r2SCAN meta-GGA predicts that a thin film exposing the (100) face of Fe4Ni intermetallic (thickness ≈ 12 Å, indexed as {211} in the underlying cubic cell, Ru substituted for the outermost Fe) (remark: doubtful) has a work function of 4.60 eV.
r2SCAN+rVV10 gives the (110) surface of GdC2 (space group I4/mmm) (5.2 Å film) (remark: not the ground state) a work function of 2.45 eV.